In experiments on Au (Fm-3m), the mean surface energy is 1.39 J/m² (at the melting point). PBEsol predicts that bcc gold (110) (d_slab = 11.5 Å) has a surface energy of 1.08 J/m².
MACE-MPA-0 (machine-learned potential) predicts that ordered W0.2Mo0.8 (100) in C2/m (d_slab = 6.5 Å) has a surface energy of 3.18 J/m².
PET-OMat-S (machine-learned potential) predicts that 9R-zinc sulfide (11-20) (d_slab = 5.6 Å) has a surface energy of 0.41 J/m².
MACE-MPA-0 (machine-learned potential) gives Si2CGe (11-20) in R3m (d_slab = 6.9 Å) a surface energy of 0.73 J/m².
PBEsol gives GaBSb2 (11-20) in P3m1 (d_slab = 6.0 Å) a surface energy of 0.37 J/m².
vdW-DF gives ordered Mg0.5Cd0.5S (11-20) in R3m (d_slab = 8.1 Å) (remark: doubtful: it includes the strain energy of another functional's geometry) a surface energy of 0.59 J/m².
PBE predicts that Hf2CN (11-20) in R-3m (d_slab = 8.0 Å) (remark: doubtful: it includes the strain energy of another functional's geometry) has a surface energy of 3.29 J/m².
PBEsol predicts that Rh2O3(II)-type indium oxide (010) (d_slab = 8.4 Å) (remark: doubtful: it includes the strain energy of another functional's geometry) has a surface energy of 1.50 J/m².
PET-OMat-S (machine-learned potential) predicts that Fe2CoMn (110) in P4/mmm (d_slab = 3.9 Å) has a surface energy of 2.39 J/m².
PBEsol predicts that the (100) surface of Ag2GeS3 in Cmc21 (5.8 Å film) has a surface energy of 0.21 J/m².
PBEsol predicts that zinc-blende iron mononitride (110) in F-43m (d_slab = 22.1 Å) (remark: doubtful) has a surface energy of 1.67 J/m².
MACE-MPA-0 (machine-learned potential) predicts that Li2TaNbO6 (11-20) in R-3 (d_slab = 5.2 Å) (remark: doubtful: the cells may differ in a second way, such as a distortion that only some of them made, so their differences needn't come from the stated change) has a surface energy of 0.71 J/m².
PET-OMat-S (machine-learned potential) predicts that trigonal lithium niobate (11-20) (d_slab = 7.8 Å) has a surface energy of 1.01 J/m².
PBE predicts that B2 ruthenium aluminide (110) (d_slab = 10.6 Å) has a surface energy of 2.26 J/m².
PBEsol predicts that MnP-type zirconium monotelluride (001) (d_slab = 14.0 Å) (remark: doubtful: it includes the strain energy of another functional's geometry) has a surface energy of 1.22 J/m².
revTPSS predicts that the (11-20) surface of Zn2SSe in P3m1 (7.8 Å film) (remark: doubtful: it includes the strain energy of another functional's geometry) has a surface energy of 0.30 J/m².